Computed values

As2F12Sr [I-42d, No. 122]
functional: DFT (r2SCAN)
phonon free energy F_ph(50 K): 60 meV per atom
phonon free energy F_ph(100 K): 56 meV per atom
phonon free energy F_ph(200 K): 40 meV per atom
phonon free energy F_ph(298 K): 16 meV per atom
phonon free energy F_ph(600 K): -93 meV per atom
phonon free energy F_ph(1000 K): -294 meV per atom

Nb5N6 [P63/mcm]
functional: DFT (r2SCAN)
phonon free energy F_ph(50 K): 73 meV per atom
phonon free energy F_ph(100 K): 72 meV per atom
phonon free energy F_ph(200 K): 65 meV per atom
phonon free energy F_ph(298 K): 51 meV per atom
phonon free energy F_ph(600 K): -25 meV per atom
phonon free energy F_ph(1000 K): -182 meV per atom

I6SnTh [P-31c, No. 163]
functional: r2SCAN+rVV10
phonon free energy F_ph(50 K): 10 meV per atom
phonon free energy F_ph(100 K): -2 meV per atom
phonon free energy F_ph(200 K): -42 meV per atom
phonon free energy F_ph(298 K): -94 meV per atom
phonon free energy F_ph(600 K): -299 meV per atom
phonon free energy F_ph(1000 K): -630 meV per atom

SrSn(PO4)2 [C2/c]
functional: DFT (r2SCAN)
phonon free energy F_ph(50 K): 89 meV per atom
phonon free energy F_ph(100 K): 88 meV per atom
phonon free energy F_ph(200 K): 79 meV per atom
phonon free energy F_ph(298 K): 64 meV per atom
phonon free energy F_ph(600 K): -13 meV per atom
phonon free energy F_ph(1000 K): -166 meV per atom

GeMg4Si [R-3m, No. 166]
functional: DFT (r2SCAN)
phonon free energy F_ph(50 K): 40 meV per atom
phonon free energy F_ph(100 K): 38 meV per atom
phonon free energy F_ph(200 K): 24 meV per atom
phonon free energy F_ph(298 K): 1 meV per atom
phonon free energy F_ph(600 K): -112 meV per atom
phonon free energy F_ph(1000 K): -320 meV per atom

half-Heusler PbPdZr [F-43m, No. 216]
functional: DFT (r2SCAN)
phonon free energy F_ph(50 K): 24 meV per atom
phonon free energy F_ph(100 K): 20 meV per atom
phonon free energy F_ph(200 K): -3 meV per atom
phonon free energy F_ph(298 K): -37 meV per atom
phonon free energy F_ph(600 K): -185 meV per atom
phonon free energy F_ph(1000 K): -442 meV per atom

spinel Hf3N4
functional: DFT (r2SCAN)
phonon free energy F_ph(50 K): 66 meV per atom
phonon free energy F_ph(100 K): 64 meV per atom
phonon free energy F_ph(200 K): 54 meV per atom
phonon free energy F_ph(298 K): 36 meV per atom
phonon free energy F_ph(600 K): -54 meV per atom
phonon free energy F_ph(1000 K): -229 meV per atom

C2H12F6N2Si [Pnnm, No. 58]
functional: r2SCAN+rVV10
phonon free energy F_ph(50 K): 212 meV per atom
phonon free energy F_ph(100 K): 211 meV per atom
phonon free energy F_ph(200 K): 204 meV per atom
phonon free energy F_ph(298 K): 192 meV per atom
phonon free energy F_ph(600 K): 136 meV per atom
phonon free energy F_ph(1000 K): 23 meV per atom

CHN5O3 [Cc]
functional: r2SCAN+rVV10
phonon free energy F_ph(50 K): 148 meV per atom
phonon free energy F_ph(100 K): 146 meV per atom
phonon free energy F_ph(200 K): 139 meV per atom
phonon free energy F_ph(298 K): 128 meV per atom
phonon free energy F_ph(600 K): 68 meV per atom
phonon free energy F_ph(1000 K): -53 meV per atom

Gd3Sc5O12 [Ia-3d]
functional: DFT (r2SCAN)
phonon free energy F_ph(50 K): 62 meV per atom
phonon free energy F_ph(100 K): 61 meV per atom
phonon free energy F_ph(200 K): 51 meV per atom
phonon free energy F_ph(298 K): 34 meV per atom
phonon free energy F_ph(600 K): -57 meV per atom
phonon free energy F_ph(1000 K): -232 meV per atom

Cu2GaO4Sc [P-3m1, No. 164]
functional: DFT (r2SCAN)
phonon free energy F_ph(50 K): 63 meV per atom
phonon free energy F_ph(100 K): 61 meV per atom
phonon free energy F_ph(200 K): 50 meV per atom
phonon free energy F_ph(298 K): 32 meV per atom
phonon free energy F_ph(600 K): -61 meV per atom
phonon free energy F_ph(1000 K): -240 meV per atom

Ba2BrHO [P3m1, No. 156]
functional: r2SCAN+rVV10
phonon free energy F_ph(50 K): 51 meV per atom
phonon free energy F_ph(100 K): 46 meV per atom
phonon free energy F_ph(200 K): 25 meV per atom
phonon free energy F_ph(298 K): -5 meV per atom
phonon free energy F_ph(600 K): -134 meV per atom
phonon free energy F_ph(1000 K): -362 meV per atom